Computed values

FeCo₂NiPd (P1̄), P-1 order with 60% unlike pairs; DFT (r2SCAN) (remark: doubtful: it includes the strain energy of another functional's geometry); energy measured from that of the P1̄ ordering with an unlike-pair fraction of 80%: 10.60 meV/atom